formula	space group	system	theory	result
ordered Hf0.5Zr0.5	R-3m, No. 166	(10-10) slab, thickness t = 6.3 Å	GGA-PBEsol	electron work function 3.8 eV
ordered Hf0.5Ti0.5O2	P21212, No. 18	neutral Hf monovacancy (V_Hf), 24-atom simulation cell	GGA-PBEsol	total magnetization of the cell 4 μB; largest on-site spin moment 0.541 μB